DFT results

Calculations on oxygen vacancy point defect in non-crystalline Ga₂O₃ (model 5 (180 atoms/cell), Fermi level at E_C, reservoir ½O₂) with DD-PBE0 (remark: a learned potential made the glass; not checked against measurements; corrected for the glass's own relaxation) yield an E_form (q = +2, most stable site) of 4.20 eV and an E_form (q = 0, most stable site) of 2.75 eV.
With LDA, we obtain for polar orthorhombic Hf₀.₅Zr₀.₅O₂ (space group 29) with cation-site Ca at 3.12% and compensating O vacancies on 1.56% of the O sublattice ((001)-oriented film, ε = 0% (biaxial), one Zr₁₆Hf₁₅CaO₆₃ special quasirandom structure, monodomain, x1 along the long cell axis, x3 along P referenced to fluorite) (remark: not checked against measurements) a piezoelectric coefficient e33 of -1.48 C/m2, a piezoelectric coefficient e31 of -0.88 C/m2, a piezoelectric coefficient e32 of -1.50 C/m2, a piezoelectric coefficient e15 of -0.11 C/m2 and a piezoelectric coefficient e24 of 0.71 C/m2.
Calculations on the reaction Si-O + CH3OH → Si-OCH3 + H-O of one molecule with one Si-O bond in glassy SiO₂ (for cleavage of one 1.64 Å bond selected for a low transition-state energy, where the attacked Si has 4 O neighbors and the departing O has 2 Si neighbors, with an Si–O–Si angle of 128°) with r²SCAN+rVV10 (remark: this method missed its lab check on reaction energies; a learned potential made the glass) yield a free energy change of the reaction at 25 °C with every gaseous species at 1 bar of -0.16 eV, a free energy change of the reaction at 400 °C with every gaseous species at 1 bar of 0.47 eV and a free energy change of the reaction at 900 °C with every gaseous species at 1 bar of 1.25 eV.
With r²SCAN+rVV10, we obtain for one Ni atom on a free-standing 1H-WSe₂ monolayer with a top-bottom Se vacancy pair at the closest possible separation (adsorbed state, relaxed) (remark: this method missed its lab check) an atom–sheet distance, measured from the sheet's mid-plane of 1.80 Å.
With LAK on r²SCAN geometries, we obtain for an O atom (bonded to 4 In at 2.06 to 2.32 Å) in non-crystalline In₂O₃ (sample 3, generated by quenching, no defect introduced) (remark: such values missed their lab check; a learned potential made the glass) a NQCC C_Q for ¹⁷O of -1.36 MHz.
With CCSD(T)//ωB97X-D3(BJ), we obtain for dissociative electron capture by AgS to give Ag + S⁻ in the gas phase (remark: not checked against measurements) a thermochemical onset at 0 K of 0.20 eV.
With RPBE//r²SCAN+rVV10, we obtain for a rearranged form of amorphous Ta2O5 with OH, after adsorbing 0.8 HF per nm² (1.27 nm² cell) (remark: one patch of a glass that a learned potential made) a vacuum level offset between the modified and unmodified surfaces (modified minus unmodified), referenced to the bulk-like region of the slab of 0.31 eV.
With ωB97M-V//PBE0-D3(BJ), we obtain for the gas-phase reaction Ti(OMe)4(CO) → Ti(OMe)4 + CO (remark: not checked against measurements; a ligand is only loosely held) a DH_298 (bond dissociation enthalpy) of 6.6 kJ/mol, a ΔG_r at 298 K and 1 bar of -24 kJ/mol, a ΔG_r at 500 K and 1 bar of -48 kJ/mol and a ΔG_r at 700 K and 1 bar of -72 kJ/mol.
Calculations on the fcc Rh(111) / fcc Ir(111) junction (the lowest in energy of 3 small samples, listed from the bottom up, strained by up to 0.6%, close-packed rows parallel, with about 25% of the atoms exchanged at random between the two interfacial planes) with GGA-PBEsol (remark: the same calculation in r2SCAN missed its lab check; the mixing is imposed, and needn't be stable) yield a work of adhesion (W_adh) between the lower rhodium and upper iridium slabs, including the energy to unmix the interface of 5.25 J/m2.
Calculations on a complex of W-site vanadium and a neighboring hydrogen adatom in freestanding single-layer 2H-WS₂ with rev-vdW-DF2 (remark: the same atoms are lower as another defect; a lower bound, as the guest's own compounds aren't counted; not checked against measurements) yield a W-rich neutral formation energy relative to bcc V for V and gas-phase H₂ for H of 0.33 eV and a S-rich neutral formation energy relative to bcc V for V and gas-phase H₂ for H of -2.16 eV.
With one-shot HSE06 on r²SCAN+rVV10 orbitals and geometries, we obtain for a free-standing (100) film of 6 cation layers cut from monoclinic (P21/c) HfO2 (1×2 cell, bare) (remark: not checked against measurements; the k-mesh can miss a band edge) an electron affinity E_vac − E_C (bulk E_C, avg. of both faces) of 2.91 eV.
With LAK ΔSCF on r²SCAN geometries, we obtain for a Hf atom (bonded to 4 O at 1.94 to 2.14 Å and 1 Pt at 2.63 Å; 2.3 Å into the amorphous HfO2 from the electrode's outer plane) in a stack of amorphous HfO₂ film between (111)-oriented platinum electrodes (remark: atoms' shifts narrowly missed their lab check; one small model of the interface; the stack has a lower, rebuilt form; the shift's zero is unsure by a few tenths of an eV; the frozen core made Hf's shifts 21% too large in test molecules) an E_B − ⟨E_B⟩ for Hf 4f (average taken in amorphous HfO₂, 3–5.5 Å from the metal) of -0.65 eV.
Calculations on an isolated system of one neutral beryllium atom and one neutral carbon atom (head-on impact, CM-frame energies, lowest electronic state obtained) with scalar-relativistic r²SCAN (remark: not checked against measurements) yield a turning-point distance for a collision energy of 1000 eV of 0.1582 Å and a turning-point distance for a collision energy of 3000 eV of 0.0754 Å.
With RPBE ΔSCF on r²SCAN+rVV10 geometries, we obtain for an O atom (bonded to C, and to Ti of the surface) of intact adsorbed CO on bare C54-TiSi2(001) (coverage 0.64 per nm²) (remark: not checked against measurements; the thin slab distorts; the surface is metastable, as it has a lower form) an O 1s core-electron binding energy shift (ΔCEBE) relative to O bound to C in an isolated CO molecule once the adsorbate-free substrate's work function is added of -8.27 eV.
With RPBE//rev-vdW-DF2, we obtain for the reaction Mo(CH₂CHCH₂)₂* + O* → Mo(CH₂CHCH₂)(CH₂CHCH)* + OH* on the Mo(110) surface (remark: this method puts whole depositions too far uphill) a reaction energy with each species adsorbed separately of 0.84 eV.
With HSE06 on r²SCAN geometries, we obtain for a Zn atom (neighbours O at 1.96, 1.97, 1.98 and 2.06 Å; H at 1.85 Å; nearest metal Ga at 2.96 Å; 1.85 Å from the defect) at an O vacancy holding one H (charge 0; as H on metal; the missing O was bonded to 2 Ga and 1 Zn; nearest metals Ga at 1.6 Å, Ga at 1.8 Å, Zn at 2.2 Å, Ga at 2.9 Å and Ga at 3.1 Å) in amorphous gallium zinc oxide with an atomic Ga:Zn ratio of 5:1 (remark: not checked against measurements; a learned potential made the glass; it may ionize in a larger cell; the isotropic part lacks core polarization; this form is never the stable one in HSE06) an isotropic ⁶⁷Zn hyperfine coupling constant of 29.0 MHz, a smallest-magnitude principal component of the zinc-67 hyperfine interaction of 26.5 MHz, an intermediate-magnitude principal value of the ⁶⁷Zn hyperfine tensor of 27.4 MHz and a largest-magnitude principal component of the zinc-67 hyperfine interaction of 33.2 MHz.